First-principles data

PBEsol, with HSE06's band energies run on trigonal HfZnN2 [P3m1, trigonal], carriers: electrons finished: electron mobility from full matrix elements, along the best axis = 30 cm²/(V s), electron mobility in the basal plane, where the crystal is tetragonal, trigonal or hexagonal = 30 cm²/(V s), weighted electron mobility, the mobility times the density-of-states mass to the power 3/2 = 160 cm²/(V s), momentum relaxation time of electrons = 12 fs, size of the Seebeck coefficient with 10¹⁸ electrons per cm³, by that model = 620 μV/K, electrons' density-of-states mass on HSE06's bands = 3.49 mₑ